First-principles data

r2SCAN + T-matrix and Boltzmann transport run on ZnInGaO4 [R3m], Zr on Ga's site, ordered model, charge +1, no free-carrier scattering, 1e20 defects/cm³, averaged over directions (remark: this method missed its lab check on dopants that give free carriers; the defect's scattering is probably a little low; the real, disordered material conducts heat much less well) finished: phonon thermal conductivity at 300 K with defect-induced force-constant changes but no mass difference = 23.7 W/m-K